Computed values

With DFT (PBE), we obtain for ErSmMn12As7 (space group P-6) a unit cell dimension a of 9.891 Å and a c of 3.654 Å.